DFT results

Crystal & Space group & System & Functional & Dilute heat of solution of Fe [eV] & Solution energy of Fe at the solubility limit [eV] & Fe impurity relaxation volume Ω_rel [Å3] \\
\hline
C₅Hf₆N & C2/m & dilute Fe impurity & r2SCAN meta-GGA & 2.72 & 2.72 & -2.5 \\
Ru₃Si & P4/mmm & dilute Fe impurity & r2SCAN meta-GGA & 0.00 & 0.61 & -0.1 \\